When a Zn atom (bonded to 4 O; 2.51 Å from the defect) at an O vacancy holding two H (charge +2; as one H on metal and a hydroxyl; the missing O was bonded to 2 Ga and 2 Zn; nearest metals Ga at 1.9 Å, Zn at 1.9 Å, Ga at 2.4 Å, Zn at 2.5 Å and Zn at 3.3 Å) in amorphous Ga-Zn oxide (Ga:Zn = 2:1) is calculated with LAK on r²SCAN geometries (remark: such values missed their lab check; a learned potential made the glass), the quadrupole coupling C_Q of ⁶⁷Zn is -21.0 MHz.
When a Zn atom (bonded to 4 O; 3.86 Å from the defect) at an O vacancy holding one H (charge +1; as H on metal; the missing O was bonded to 4 Zn; nearest metals Zn at 1.9 Å, Zn at 1.9 Å, Zn at 2.1 Å, Zn at 2.6 Å and Zn at 3.2 Å) in amorphous ternary oxide containing indium and zinc in a mole ratio of 1 to 5 is calculated with HSE06 on r²SCAN geometries (remark: such values missed their lab check; a learned potential made the glass), the quadrupole coupling C_Q of ⁶⁷Zn is -25.6 MHz.
We ran HSE06 on r²SCAN geometries on a Zn atom (bonded to 3 O and 1 H; to 4 O without the defect; 1.72 Å from the defect) at an O vacancy holding one H (charge +1; as H on metal; the missing O was bonded to 1 Ga and 2 Zn; nearest metals Zn at 1.8 Å, Ga at 1.8 Å, Ga at 2.8 Å, Zn at 2.9 Å and Zn at 3.4 Å) in amorphous InGaZnO_x (In/Ga/Zn molar ratio 1/3/6) (remark: such values missed their lab check; a learned potential made the glass) and found that its quadrupole coupling C_Q of ⁶⁷Zn is -11.9 MHz.
When a Zn atom (bonded to 4 O; 3.98 Å from the defect) at an O vacancy holding two H (charge 0; as two H on metals; the missing O was bonded to 4 Zn; nearest metals Zn at 2.0 Å, Zn at 2.1 Å, Zn at 2.4 Å, Zn at 2.8 Å and Zn at 2.9 Å) in amorphous ternary oxide containing gallium and zinc in a mole ratio of 1 to 5 is calculated with LAK on r²SCAN geometries (remark: such values missed their lab check; a learned potential made the glass; includes a lasting rearrangement of the glass), the quadrupole coupling C_Q of ⁶⁷Zn is -18.0 MHz.
When a Zn atom (neighbours O at 1.94, 1.97 and 2.02 Å; H at 1.68 Å; nearest metal Zn at 2.94 Å; 1.68 Å from the defect) at an O vacancy holding one H (charge +1; as H on metal; the missing O was bonded to 2 In and 2 Zn; nearest metals Zn at 1.9 Å, In at 2.3 Å, Zn at 2.6 Å, In at 2.7 Å and Zn at 3.1 Å) in amorphous ternary oxide containing indium and zinc in a mole ratio of 1 to 2 is calculated with HSE06 on r²SCAN geometries (remark: such values missed their lab check; a learned potential made the glass), the quadrupole coupling C_Q of ⁶⁷Zn is -15.6 MHz and the field-gradient asymmetry η is 0.78.
When a Zn atom (bonded to 5 O; 3.85 Å from the defect) at interstitial H (charge +1; as a hydroxyl; nearest metals Zn at 2.4 Å, In at 2.6 Å, In at 2.8 Å, In at 2.8 Å and In at 3.4 Å) in amorphous ternary oxide containing indium and zinc in a mole ratio of 2 to 1 is calculated with HSE06 on r²SCAN geometries (remark: such values missed their lab check; a learned potential made the glass; includes a lasting rearrangement of the glass), the quadrupole coupling C_Q of ⁶⁷Zn is -16.1 MHz.
We ran HSE06 on r²SCAN geometries on a Zn atom (bonded to 4 O at 1.90 to 2.23 Å) in amorphous ternary oxide containing gallium and zinc in a mole ratio of 1 to 2 (defect-free, quenched sample 6) (remark: such values missed their lab check; a learned potential made the glass) and found that its quadrupole coupling C_Q of ⁶⁷Zn is 38.0 MHz.
We ran HSE06 on r²SCAN geometries on a Zn atom (bonded to 4 O; 2.27 Å from the defect) at an O vacancy holding two H (charge 0; as two H on metals; the missing O was bonded to 2 Ga and 1 Zn; nearest metals Ga at 1.8 Å, Ga at 1.9 Å, Zn at 2.4 Å, Zn at 2.6 Å and Ga at 3.4 Å) in amorphous ternary oxide containing gallium and zinc in a mole ratio of 1 to 1 (remark: such values missed their lab check; a learned potential made the glass; includes a lasting rearrangement of the glass; the sign means little, as η is near 1) and found that its quadrupole coupling C_Q of ⁶⁷Zn is -18.4 MHz.
When a Zn atom (bonded to 4 O; 2.95 Å from the defect) at an O vacancy (charge +2; the missing O was bonded to 1 In and 4 Zn; nearest metals Zn at 2.0 Å, Zn at 2.1 Å, Zn at 2.3 Å, In at 2.4 Å and Zn at 3.0 Å) in amorphous ternary oxide containing indium and zinc in a mole ratio of 1 to 3 is calculated with LAK on r²SCAN geometries (remark: such values missed their lab check; a learned potential made the glass; includes a lasting rearrangement of the glass), the quadrupole coupling C_Q of ⁶⁷Zn is 23.9 MHz.
We ran HSE06 on r²SCAN geometries on a Zn atom (bonded to 4 O; 3.23 Å from the defect) at interstitial H (charge +1; as a hydroxyl; nearest metals In at 2.5 Å, In at 2.7 Å, In at 2.8 Å, Zn at 2.9 Å and Zn at 3.1 Å) in amorphous InGaZnO_x (In/Ga/Zn molar ratio 2/1/3) (remark: such values missed their lab check; a learned potential made the glass) and found that its quadrupole coupling C_Q of ⁶⁷Zn is 27.0 MHz.